Calculated properties

## CrSeI [Pmmn], sheet, 1 layer
r2SCAN+rVV10 results
enthalpy of formation: -0.83 eV atom⁻¹

## YTaN2O [Ima2]
MVS results
conduction-band effective mass: 0.43 m_e

## tetragonal Ni$_{3}$Si(100) surface [I4/mmm, #139], film thickness 5.2 Å
LDA results
remark: doubtful: it includes the strain energy of another functional's geometry
γ$_{surf}$: 2.88 J/m2

## orthorhombic Ga$_{2}$AlP$_{2}$Sb(010) surface [Imm2, #44], film thickness 12.0 Å
GGA-PBEsol results
γ$_{surf}$: 0.83 J/m2